| Crystal | Space group | Case | Theory | Remark | Result |
|---|---|---|---|---|---|
| 5-layer stack of H-MoTe2 in AbA BcB CaC AbA BcB stacking | - | sites labeled bottom to top, uppercase for anions and lowercase for cations | optB86b-vdW | not checked against measurements | lattice constant (fixed at the lone layer's) 3.518 Å; interlayer binding energy (per interface) 24.94 meV/Å²; electrostatic potential step (vacuum above minus below) -229.0 mV; out-of-plane 2D polarization (positive upward) -2.028 pC/m |
| clean RuAl(110) surface | - | Si atom (bonded to 4 I, and to Al of the surface) of intact adsorbed SiI4, adsorbate coverage of 1.00 per nm² | PBEsol ΔSCF on r²SCAN+rVV10 geometries | not checked against measurements; at best metastable, as a reacted form is lower | core-level Si 2p3/2 binding-energy shift (relative to Si bonded to 4 I in gaseous SiI4, after adding the adsorbate-free surface's work function) -3.41 eV |
| aqueous cleavage of the B-O bond of [B(OH)2(OOH)-OH]⁻ by H2O2 (keeping its O-O bond) | - | 3 extra explicit H2O, [etchant] = 1 M, dissociative mechanism | DLPNO-CCSD(T)/CBS//B3LYP-D4 plus ωB97M-V/SMD solvation | this method missed its lab check | Gibbs energy of the reactant complex relative to the separated reactants (25 °C) 14.3 kJ/mol; Gibbs energy of the first transition state relative to the separated reactants (B-O breaks and H transfer, 25 °C) 70.7 kJ/mol; Gibbs energy of the intermediate relative to the separated reactants (with the bond broken and nothing in its place, 25 °C) 37.0 kJ/mol; Gibbs energy of the second transition state relative to the separated reactants (B-O forms, 25 °C) 63.3 kJ/mol; Gibbs energy of the product complex relative to the separated reactants (25 °C) 4.5 kJ/mol |
| free pair of neutral ruthenium and tin atoms | - | lowest potential curve found, separated-atom asymptote set to zero | scalar-relativistic Hartree-Fock | not checked against measurements | interaction energy (1.4 Å apart) 49.60 eV; interaction energy (1.5 Å apart) 33.20 eV; interaction energy (1.6 Å apart) 21.95 eV; interaction energy (1.8 Å apart) 9.192 eV; interaction energy (2 Å apart) 3.551 eV; interaction energy (2.2 Å apart) 1.077 eV |
| monolayer MoSe2 with an adsorbed Co_5 cluster | - | most stable structure that is 3D or stands on the surface | r²SCAN+rVV10 | - | shortest Co-Co distance within the cluster 2.25 Å; shortest distance to a surface Se atom 2.26 Å; net Bader charge on the cluster 0.79 e; net Hirshfeld spin moment on the cluster 9.1 μB; adhesion energy against the free cluster frozen in this shape (positive if bound) 3.57 eV |
| amorphous HfO2 with 6.7 OH per nm² | - | reaction [C5H7O2]* + Hf(OtBu)4 → OtBu* + [C5H7O2]Hf(OtBu)3* (Hf(OtBu)4 = tetrakis(tert-butoxo)hafnium) at a full inhibitor layer of acetylacetone (enol) (bound by Hacac + OH* → C5H7O2* + H2O; 3.3 per nm²), 1.19 nm² cell, gas at 10 Pa | transition-state theory on rev-vdW-DF2//r²SCAN+rVV10 | not checked against measurements; a higher saddle may lie on the way; a product has no bond to the surface, and might desorb; an unconfirmed saddle; crowded by its periodic images; one patch of a glass that a learned potential made; with estimated vibrations | log10 of the net rate per site in s⁻¹, ignoring competing reactions (150 °C) -41.5; log10 of the net rate per site in s⁻¹, ignoring competing reactions (250 °C) -35.1; log10 of the net rate per site in s⁻¹, ignoring competing reactions (350 °C) -30.8 |
| reaction N2H4* + F* → NH2NH* + HF* on the Mo(110) surface | - | - | rev-vdW-DF2 | - | N-H distance in the transition state (breaking bond) 1.47 Å; H-F distance in the transition state (forming bond) 1.08 Å; magnitude of the transition state's imaginary frequency (rigid slab) 260 cm-1; net Bader charge on the adsorbate in the transition state -0.65 e; zero-point correction to the forward barrier -0.11 eV |
| MoBr4 | C2/m | - | r²SCAN+rVV10//rev-vdW-DF2 | not checked against measurements; open d shells are described poorly without a U | harmonic enthalpy of formation at 298 K (from solid Mo and Br2 gas at 1 bar) -0.868 eV/atom |
| InGaZnO4 | P2/m | S on O's site, Ga and Zn ordered in rows, charge +3, spin 1/2, on the O site with 3 In and 1 Zn at a mean 2.12 Å, about C1 symmetry, nucleus: S with 1 O at 1.63 Å, 1 Zn at 2.37 Å and 1 In at 2.49 Å, part of the defect and with the most spin | DD-PBE0 on HSE06 geometries | this charge is never the stable one; the isotropic part lacks core polarization | isotropic ³³S hyperfine coupling a 76.1 MHz; axial ³³S hyperfine coupling b (A∥ = a + 2b) 54.9 MHz |
| SiH(CH3)3 adsorbed on Ru(0001) with an Si precoverage of 11.8 nm⁻² | - | A = 1.02 nm² | optB88-vdW//rev-vdW-DF2 | the same calculation in rev-vdW-DF2 missed its lab check on clean surfaces; the surface itself rearranges; the layer rearranges into a lower form than its reference | adsorption energy (negative if bound) -0.58 eV |
| gaseous IrCp(C2H4) | - | name: (cyclopentadienyl)(ethylene)iridium | ωB97X-D3(BJ) | - | zero-point energy 3.764 eV |
| a-SiO2 (normal density, bond-switching model) | - | one NH3 molecule, one amorphous cell, at its Si9O9 ring bottleneck, nearest atom 2.46 Å from the center in the gas-free matrix, minimum penetrant–matrix distance H–O 2.33 Å | rev-vdW-DF2 on r²SCAN+rVV10 geometries | not checked against measurements; the glass is a bond-switching model | barrier to permeation (highest point of the easiest path through the glass, relative to the free gas) 0.18 eV; barrier to diffusion (highest point of the easiest path through the glass, relative to the lowest site) 0.79 eV |